1. B4 ZnO, oxygen self-interstitial, charge 0: r²SCAN (remark: such values missed their lab check, which had only other elements) initial-state Zn 2p binding-energy shift from the perfect crystal (mean over 2 atoms 1.9 Å from the defect's centre) 0.11 eV, initial-state Zn 2p binding-energy shift from the perfect crystal (one atom 2.6 Å from the defect's centre) -0.11 eV, initial-state Zn 2p binding-energy shift from the perfect crystal (one atom 2.7 Å from the defect's centre) 0.08 eV, initial-state Zn 2p binding-energy shift from the perfect crystal (one atom 2.9 Å from the defect's centre) 0.00 eV, initial-state Zn 2p binding-energy shift from the perfect crystal (one atom 3.2 Å from the defect's centre) 0.00 eV
2. ZnGaInO₄ (space group P2/m, #10), silicon–silicon defect pair (Si(Ga)–Si(Ga)), Ga and Zn ordered in rows, charge +2: r²SCAN (remark: such values missed their lab check, which had only other elements) initial-state Zn 2p binding-energy shift from the perfect crystal (mean over 4 atoms 2.8 Å from the defect's centre) 0.79 eV, initial-state Ga 2p binding-energy shift from the perfect crystal (mean over 2 atoms 3.6 Å from the defect's centre) 0.84 eV